Computed values

a Si dangling bond (backed by three C) with P in place of the Si near the interface of SiO2 on the polar faces of 4H-SiC (model 3), 0.7 Å into the 4H-SiC from interface 1, the Si face, (0001), of 4H-SiC against SiO2 | HSE06 (remark: one site in one model; shallow levels aren't counted) | lowest-formation-energy charge state with the Fermi level at the valence band edge of 4H-SiC: 1 e | equilibrium defect charge with E<sub>F</sub> aligned to the bottom of the conduction band of 4H-SiC: 0.00 e